Computed values

Crystal & Space group & System & Functional & Remark & Result \\
\hline
Mg2LaZn2 & I4/mmm & (100) surface, 6.5 Å film & DFT-r2SCAN & - & mean distance to the nearest neighbour 2.741 Å; distance between the film's outermost nuclei 4.290 Å; shortest distance between two atoms 2.486 Å \\
TiPd2In & P63/mmc & (10-10) surface, 11.4 Å film & DFT-r2SCAN & - & mean distance to the nearest neighbour 2.651 Å; distance between the film's outermost nuclei 10.08 Å; shortest distance between two atoms 2.573 Å \\
(1 0 0) Mg3WRh4 surface & I4/mmm, No. 139 & thickness t = 8.7 Å & DFT-r2SCAN & - & mean distance to the nearest neighbour 2.571 Å; distance between the film's outermost nuclei 7.186 Å; shortest distance between two atoms 2.432 Å \\
(1 0 0) ordered Ga0.2Al0.8N surface & I-4, No. 82 & thickness t = 13.9 Å & DFT-HSE06 & - & mean distance to the nearest neighbour 1.866 Å; distance between the film's outermost nuclei 13.35 Å; shortest distance between two atoms 1.808 Å \\
Sc6NiZn5 & Cmmm & (010) surface, 6.9 Å film & DFT-r2SCAN & - & mean distance to the nearest neighbour 2.807 Å; distance between the film's outermost nuclei 4.732 Å; shortest distance between two atoms 2.786 Å \\
(0001) MgCu2Zn4 surface & R-3m, No. 166 & thickness t = 6.2 Å & DFT-r2SCAN & - & mean distance to the nearest neighbour 2.501 Å; distance between the film's outermost nuclei 5.179 Å; shortest distance between two atoms 2.451 Å \\
MgYPt2Si2 & P-3m1 & (11-20) surface, 8.4 Å film & DFT-r2SCAN & - & mean distance to the nearest neighbour 2.546 Å; distance between the film's outermost nuclei 6.734 Å; shortest distance between two atoms 2.361 Å \\
(0 1 0) Zr3Zn4In2 surface & C2/m, No. 12 & thickness t = 8.8 Å & DFT-r2SCAN & - & mean distance to the nearest neighbour 2.698 Å; distance between the film's outermost nuclei 7.266 Å; shortest distance between two atoms 2.434 Å \\
(1 1 0) FeCo5Al4 surface & P4/mmm, No. 123 & thickness t = 6.0 Å & DFT-PBEsol & - & mean distance to the nearest neighbour 2.397 Å; distance between the film's outermost nuclei 4.240 Å; shortest distance between two atoms 2.338 Å \\
BaCu2Si & P63/mmc & (10-10) surface, 3.6 Å film & DFT-r2SCAN & - & mean distance to the nearest neighbour 2.547 Å; distance between the film's outermost nuclei 2.245 Å; shortest distance between two atoms 2.333 Å \\
(1 0 0) CdSbSe2I surface & C2/m, No. 12 & thickness t = 13.5 Å & DFT-HSE06 & - & mean distance to the nearest neighbour 2.684 Å; distance between the film's outermost nuclei 11.83 Å; shortest distance between two atoms 2.541 Å \\
(0 1 0) Cr5NiS8 surface & P-1, No. 2 & thickness t = 10.3 Å & DFT-PBEsol & not the ground state; doubtful & mean distance to the nearest neighbour 2.170 Å; distance between the film's outermost nuclei 9.699 Å; shortest distance between two atoms 2.079 Å \\
(0 0 1) Ti2Te surface & I4/mmm, No. 139 & thickness t = 13.1 Å & DFT-r2SCAN & - & mean distance to the nearest neighbour 2.818 Å; distance between the film's outermost nuclei 11.43 Å; shortest distance between two atoms 2.764 Å \\
(1 0 0) CaPd2Zn2 surface & I4/mmm, No. 139 & thickness t = 6.1 Å & DFT-r2SCAN & - & mean distance to the nearest neighbour 2.602 Å; distance between the film's outermost nuclei 4.460 Å; shortest distance between two atoms 2.458 Å \\
La3GaSi & P21/m & (010) surface, 9.7 Å film & DFT-PBEsol & - & mean distance to the nearest neighbour 2.828 Å; distance between the film's outermost nuclei 7.456 Å; shortest distance between two atoms 2.472 Å \\
(0 0 1) NaO4I surface & C2/c, No. 15 & thickness t = 8.8 Å & DFT-r2SCAN & - & mean distance to the nearest neighbour 1.887 Å; distance between the film's outermost nuclei 7.916 Å; shortest distance between two atoms 1.770 Å \\
(0 1 0) ordered Cd0.2Zn0.8S0.6Te0.4 surface & Imm2, No. 44 & thickness t = 8.1 Å & DFT-r2SCAN & - & mean distance to the nearest neighbour 2.390 Å; distance between the film's outermost nuclei 7.362 Å; shortest distance between two atoms 2.272 Å \\
Ba2SrCa & F-43m & (110) surface, 16.6 Å film & DFT-r2SCAN & - & mean distance to the nearest neighbour 4.077 Å; distance between the film's outermost nuclei 13.68 Å; shortest distance between two atoms 3.964 Å \\
(0 1 0) Ba2Cu2BiS5 surface & C2/m, No. 12 & thickness t = 4.0 Å & DFT-r2SCAN & - & mean distance to the nearest neighbour 2.392 Å; distance between the film's outermost nuclei 3.781 Å; shortest distance between two atoms 2.150 Å \\
ordered BiSbS1.5Te1.5 & P2/m, No. 10 & 2D sheet, 2 layers thick & HSE06+D3 & - & mean distance to the nearest neighbour 2.760 Å; height between the outermost atoms 18.00 Å; mean spacing of the layers 10.31 Å \\
(10-10) Ba2MgSn6 surface & P-3m1, No. 164 & thickness t = 12.0 Å & DFT-r2SCAN & - & mean distance to the nearest neighbour 3.106 Å; distance between the film's outermost nuclei 10.07 Å; shortest distance between two atoms 2.911 Å \\
Hf2Si & - & (100) film, about 10 Å thick, with Nb for the outermost Hf & DFT-PBEsol & - & mean distance to the nearest neighbour 2.650 Å; height between the outermost atoms 7.766 Å; distance from a replaced site to the nearest atom of the rest of the film 2.582 Å \\
SnS & Cmc21, No. 36 & 2D sheet, 2 layers thick & r2SCAN+rVV10 & - & mean distance to the nearest neighbour 2.588 Å; height between the outermost atoms 8.679 Å; mean spacing of the layers 5.730 Å \\
In2TeMoO8 & Cmmm & (100) surface, 10.1 Å film & DFT-r2SCAN & - & mean distance to the nearest neighbour 1.928 Å; distance between the film's outermost nuclei 9.555 Å; shortest distance between two atoms 1.776 Å \\